First-principles data

hybrid DFT (HSE06) gives interstitial H in amorphous In-Ga-Zn oxide (In:Ga:Zn = 4:1:1) (mean over 3 sites with 2 In + 1 Ga around the hydroxyl's O) (remark: a learned potential made the glass; not checked against measurements) a minimum activation energy for a single proton jump to another O, charge state +1 of 0.51 eV.
LAK on r²SCAN geometries predicts that an In atom (bonded to 6 O; 3.96 Å from the defect) at interstitial H (charge -1; as a hydroxyl; nearest metals Zn at 2.3 Å, Zn at 2.3 Å, In at 2.5 Å, Zn at 2.6 Å and Zn at 2.6 Å) in amorphous InZnO_x (In/Zn = 1/5) (remark: such values missed their lab check, which had only other elements; a learned potential made the glass; it may ionize in a larger cell; metals trap two of the electrons, and in HSE06 such forms are almost never as stable as charge +1; includes a lasting rearrangement of the glass) has a nuclear quadrupole interaction constant C_Q(¹¹⁵In) of 202 MHz.
HISS predicts that N_O in amorphous In-Ga-Zn-O (In:Ga:Zn = 3:2:1) (at an O site with original Ga–O bonds of 1.98 and 2.11 Å and In–O bonds of 2.12 and 2.19 Å) (remark: a learned potential made the glass; not checked against measurements, and a related check on crystals missed; a single hole may be bound too weakly; one site in one model) has a correlation energy U of 0.30 eV.
DFT (PBEsol) gives Al3Sc (L12, Cu3Au structure type), Σ5 (210)[001] symmetric tilt GB, W on Sc site (one segregated atom for every 1.12 nm² of boundary) (remark: not checked against measurements) a ΔW_sep per solute atom (Rice-Wang), solute at the most stable site of either fracture surface, negative for embrittlement of -0.28 eV.
r²SCAN+rVV10 gives the reaction Si-H + H2 → Si-H + H2 of one molecule with one Si-H bond in hydrogenated amorphous silicon carbonitride (SiCN:H) with 39% H (modelled as Si36N22C28H54) (at one 1.49 Å bond picked for a low transition state, with the attacked Si bonded to 1 H, 2 N and 1 C, and the leaving H to 1 Si, with the molecule beside it, before it reacts) (remark: the glass is a bond-switching model) a Si–H distance (attacked atom to leaving atom) of 1.49 Å, a distance between the attacked Si and the attacking H of the molecule of 4.34 Å, a H(attacking)–H(transferred) distance of 0.75 Å and a leaving-H to transferred-H distance of 2.49 Å.
DFT (r2SCAN) gives an O atom (bonded to 2 In and 1 Ga; 2.80 Å from the defect) at an O vacancy holding one H (charge -1; as H on metal; the missing O was bonded to 1 In, 1 Ga and 1 Zn; nearest metals Zn at 1.6 Å, Ga at 2.1 Å, In at 2.7 Å, In at 3.6 Å and In at 3.7 Å) in amorphous InGaZnO4 of low density (5.24 g/cm³) (remark: not checked against measurements; a learned potential made the glass; metals trap two of the electrons, and in HSE06 such forms are almost never as stable as charge +1; includes a lasting rearrangement of the glass; without the cell's charged background, about 0.2 eV higher per unit of positive charge; with the core hole its sign may differ) an initial-state contribution to the O 1s binding energy shift from the average over O atoms in the defect-free film of 0.39 eV and an initial-state O 1s core-level binding energy shift relative to the same atom in the defect-free structure of 0.04 eV.
rev-vdW-DF2 gives Ta(CO)(a) → Ta(a) + CO(a) on the TaSi2(10-12) surface terminated by Si a transition-state Ta–C bond length for the bond being broken of 2.84 Å, an imaginary frequency of the transition state (magnitude, rigid slab) of 78 1/cm, a net Bader charge on the adsorbate in the activated complex of 0.15 e and a ZPVE correction to the forward barrier height of 0.00 eV.
PBEsol ΔSCF on r²SCAN geometries predicts that N on O's site in anatase TiO2 (I41/amd) (charge -1, atom: Ti with 1 N at 1.92 Å and 5 O at 1.94 to 2.12 Å, 1.9 Å from the defect) (remark: such values missed their lab check, which had only other elements) has a Ti 2p XPS chemical shift relative to the defect-free host of -0.61 eV.
r²SCAN+rVV10 gives the reaction BH3(g) + H* → BH2* + H2(g) (exchange with a surface group; the two bonds swap partners) at a surface Si atom on H-passivated Si(001)-(2×1) with one P atom immediately below the reaction site (lateral cell area of 2.36 nm²) (remark: not checked against measurements) an adsorption energy before reaction, E(adsorbed) − E(separated) of -0.88 eV and an overall reaction energy, from separated reactants to separated products of -0.27 eV.
PBEsol ΔSCF on r²SCAN+rVV10 geometries predicts that a surface Al atom (bonded to 3 O, and to F of the adsorbate; 0.2 Å above the adsorbate-free surface's top heavy atom) beside intact adsorbed octafluorocyclobutane on bare α-Al2O3(0001) (coverage 0.73 per nm²) (remark: its lab check passed, but had no case like this) has a binding energy offset of the aluminum 2p3/2 photoemission peak from the substrate's own peak of 0.46 eV.
scalar-relativistic MP2 gives a single gas-phase pair of neutral O and Tc atoms (pair energy minus the sum of the isolated-atom energies, lowest state found) (remark: not checked against measurements) an interaction potential at an internuclear distance of 0.3 Å of 2698.8 eV, an interaction potential at an internuclear distance of 0.35 Å of 1830.8 eV, an interaction potential at an internuclear distance of 0.4 Å of 1290.0 eV, an interaction potential at an internuclear distance of 0.45 Å of 938.2 eV, an interaction potential at an internuclear distance of 0.5 Å of 696.4 eV and an interaction potential at an internuclear distance of 0.6 Å of 385.3 eV.
PBEsol on HSE06 geometries predicts that a substitutional P impurity at the Al site in aluminum nitride (charge -1, spin 1/2, about Cs symmetry, nucleus: Al with 4 N at 1.87 to 1.94 Å, 3.09 Å from the atom with the most spin, mean of 2 alike) (remark: this charge is never the stable one; the isotropic part lacks core polarization) has a ²⁷Al Fermi contact coupling A_iso of 7.87 MHz and a ²⁷Al anisotropic hyperfine constant b (A∥ = a + 2b) of 0.68 MHz.
r²SCAN+rVV10 predicts that one Cd atom on free-standing graphene with a six-atom hole (one ring) whose 6 rim atoms are replaced by O (where it lands) has an atoms-in-molecules (AIM) charge on Cd of 0.06 e, a Hirshfeld moment on Cd of 0.00 Bohr magnetons, a net magnetic moment (spin) of 0 Bohr magnetons and a distance of closest approach between Cd and O atoms of 3.54 Å.
r²SCAN+rVV10 gives Al/P co-doped tetragonal HfO2 (P42/nmc) with 6.25% Al and 6.25% P on the cation sites (relaxed lattice parameters and positions (zero stress), one Hf28Al2P2O64 SQS, no configurational averaging) (remark: not checked against measurements; the tetragonal cell is distorted, and is tetragonal only on average) a bulk modulus K (VRH) of 215 GPa and a Hill average of the shear modulus, μH of 62 GPa.
r²SCAN ΔSCF on r²SCAN+rVV10 geometries predicts that a C atom (in CH3Zn; bonded to 3 H and Zn) of reacted ZnMe2 (split into CH3Zn (on Ru) and CH3 (on Ru)) on pristine Ru(0001) (surface concentration Γ = 0.99 nm⁻²) (remark: not checked against measurements; other products may be lower; a charge-transfer final state, so the main line may lie higher) has a core-level C 1s binding-energy shift (relative to C bonded to 3 H and Zn in gaseous ZnMe2, after adding the adsorbate-free surface's work function) of -1.71 eV and a final-state (screening) part of the C 1s shift (relative to C bonded to 3 H and Zn in gaseous ZnMe2, after adding the adsorbate-free surface's work function) of -2.16 eV.
DFT (r2SCAN) gives an isolated 1.7 nm thick (001) slab of titanium disilicide (Fddd, No. 70) (a < b < c setting, 8 atomic planes) (remark: not checked against measurements) an energy per atom relative to the bulk crystal at 0 K of 0.205 eV/atom and a surface excess energy based on nominal area at 0 K of 2.01 J m⁻².
r²SCAN on HSE06 geometries gives La on Hf's site in HfZrO4 (Pc) (polar orthorhombic phase, Hf and Zr in alternate (001) planes, charge 0, spin 1/2, about C1 symmetry, nucleus: Zr with 7 O at 2.05 to 2.23 Å, 3.18 Å from the atom with the most spin) (remark: a lower, rearranged state exists; the defect's images may have set the spin's place; the isotropic part is numerically unsure by about 3 MHz; the isotropic part lacks core polarization; in a test radical the isotropic part was over 25% off the all-electron value) a ⁹¹Zr isotropic hyperfine coupling constant of 4.78 MHz.
r²SCAN+rVV10 gives the reaction Cl* → Cl(g) (desorption of a radical) at a surface C atom on otherwise H-covered 4H-SiC(000-1) (a neighbouring C bears H, 0.98 nm² cell) (remark: not checked against measurements) a desorption energy of 3.66 eV.
HSE06 ΔSCF on r²SCAN geometries gives a Ga atom (with a share of the trapped electrons; neighbours O at 1.83, 1.92 and 1.93 Å; nearest metal In at 2.58 Å; 2.47 Å from the defect) at interstitial H (charge -1; as a hydroxyl; nearest metals Zn at 2.4 Å, Ga at 2.5 Å, In at 2.5 Å, In at 3.0 Å and Ga at 3.2 Å) in amorphous In-Ga-Zn oxide (In:Ga:Zn = 2:2:1) (remark: not checked against measurements; a learned potential made the glass; it may ionize in a larger cell; metals trap two of the electrons, and in HSE06 such forms are almost never as stable as charge +1; without the cell's charged background, about 0.2 eV higher per unit of positive charge) a Ga 2p core-level binding energy shift relative to the Ga average in the defect-free film of -0.73 eV.
PBE0-D3(BJ)/SMD//B3LYP-D4 predicts that Zr-O bond scission in Zr(OH)3-OSi(OH)3 (Zr silicate cluster model) by H2O2 in water without O-O bond cleavage (3 additional explicit water molecules, 1 M etchant, pathway in which the metal first binds the incoming group) (remark: this method missed its lab check; includes the metal's uptake of water; the metal may hold too few waters; forms with a further bridge, which can be much lower, were left out) has a reactant-complex free energy at 25 °C, referenced to the free reactants of -16.8 kJ/mol, a ΔG of TS1 for Zr-O bond formation at 25 °C with respect to the separate reactants of -2.3 kJ/mol, a free-energy difference at 25 °C (first intermediate, with the bond intact and a non-water entering group attached to the metal, minus separated reactants) of -21.1 kJ/mol, a Gibbs free energy of TS2 (3 H transfers) relative to the separated reactants at 25 °C of -0.2 kJ/mol, a relative free energy of the bond-intact second intermediate bearing a new non-aqua ligand on the metal (25 °C, sum of isolated reactants set to zero) of -32.1 kJ/mol and a ΔG of TS3 vs. separated reactants (Zr-O bond forming, 2 H transfers, 25 °C) of -10.0 kJ/mol.
DD-PBE0 on HSE06 geometries predicts that a pair made of a substitutional Mg impurity at the Si site and a substitutional B impurity at the Si site in α-quartz silicon dioxide (P3221, No. 154) (charge -2, spin 1/2, about C1 symmetry, nucleus: Si with 4 O at 1.59 to 1.63 Å, 3.09 Å from the atom with the most spin) (remark: the isotropic part lacks core polarization) has an isotropic hyperfine interaction with the ²⁹Si nucleus of 2.38 MHz and an anisotropic ²⁹Si hyperfine constant b (A∥ = a + 2b) of -0.46 MHz.
rev-vdW-DF2//r²SCAN+rVV10 gives N2O at the CH3-terminated Si(111) surface, one CH3 per topmost Si (undissociated, 0.87 molecules/nm²) (remark: not checked against measurements; at best metastable, as a reacted form is lower in r2SCAN+rVV10) an adsorption energy (negative if bound) of -0.13 eV.
PBE0-D3(BJ) on r²SCAN+rVV10 geometries predicts that the reaction Si-O + NH3 → Si-NH2 + H-O of one molecule with one Si-O bond in amorphous SiO_x (x = 1.75) in a supercell of composition Si40O70 (single representative bond, d(Si–O) = 1.63 Å, ∠Si–O–Si = 147°, attacked Si bonded to 3 O + 1 Si, leaving O to 2 Si) (remark: not checked against measurements; the glass is a bond-switching model; other bonds change too) has a pre-reactive complex energy relative to the separated reactants (free molecule and empty glass) of -0.09 eV.
r²SCAN+rVV10 gives a parallel bilayer of PtSe2 on GaSe midway between AbbA BcA and AbbA CaB stacking (sites lettered from the bottom, anions in capitals, strained to a common lattice) (remark: not checked against measurements) an E − E(AbbA BcA) of 15.63 meV per unit cell, an interlayer separation measured between the facing planes of atoms of 3.302 Å and a ΔV (top vacuum − bottom vacuum) of -142.4 mV.